Simulation summary

bare monoclinic HfO2(001), Zn atom (bonded to 2 C, and to 2 O of the surface) of intact adsorbed ZnEt2, coverage 0.95 per nm² | HSE06 ΔSCF on r2SCAN+rVV10 geometries (remark: its lab check passed, but had no case like this; the surface is metastable, as it has a lower form; its calibration, in a metal, may not carry over) | Zn 2p3/2 binding energy (referenced to the vacuum level of the adsorbate-free surface, calibrated to one measured line): 1026.89 eV
bare wurtzite ZnO(10-10), surface Zn atom (bonded to 3 O, and to I of the adsorbate; 0.1 Å below the adsorbate-free surface's top heavy atom; one of 2 alike) beside reacted SiH2I2 (split into H2ISi (on O and Zn) and I (on Zn)), coverage 0.75 per nm² | r2SCAN ΔSCF on r2SCAN+rVV10 geometries (remark: its lab check passed, but had no case like this; its calibration, in a metal, may not carry over; other products may be lower) | Zn 2p3/2 binding energy (referenced to the vacuum level of the adsorbate-free surface, calibrated to one measured line): 1026.85 eV
hydroxylated hexagonal La₂O₃(0001) (10.0 OH/nm²), Zn atom (in C2H5Zn; bonded to C, and to 3 O of the surface) of the adsorbed product of the step O-H* + ZnEt2 → O-ZnEt* + C2H6, coverage 0.83 per nm² | PBEsol ΔSCF on r2SCAN+rVV10 geometries (remark: its lab check passed, but had no case like this; one of several forms of this termination; the surface is metastable, as it has a lower form; its calibration, in a metal, may not carry over; the product may have lower forms; a little less sure, as it converged slowly) | Zn 2p3/2 binding energy (referenced to the vacuum level of the adsorbate-free surface, calibrated to one measured line): 1024.83 eV
uncovered (110) face of molybdenum, Zn atom (bonded to 2 C, and to 4 Mo of the surface) of intact adsorbed ZnMe2, coverage 0.89 per nm² | PBEsol ΔSCF on r2SCAN+rVV10 geometries (remark: its lab check passed, but had no case like this; its calibration, in a metal, may not carry over; at best metastable, as a reacted form is lower) | Zn 2p3/2 binding energy (referenced to the Fermi level, calibrated to one measured line): 1021.24 eV